First-principles data

ScAlCO (P3m1) by r2SCAN+rVV10 -> density ρ 3.59 g cm⁻³, crystal binding energy relative to isolated atoms 6.58 eV/atom